Simulation summary

We ran r2SCAN+rVV10 on SiH(NMe2)3 adsorbed on hydroxylated monoclinic HfO2(001), with 7.6 bridging OH per nm² (intact molecule, surface coverage 0.95 nm^-2) and found that its min. d(H–Hf), adsorbate H to surface Hf is 2.31 Å, its d_min(H···N) for O-H···N hydrogen bonds donated by the surface is 1.83 Å, its largest change in Si–N bond distance upon adsorption is 0.031 Å, its largest change in C–N bond distance upon adsorption is 0.023 Å and its largest change in Si–H bond distance upon adsorption is 0.015 Å.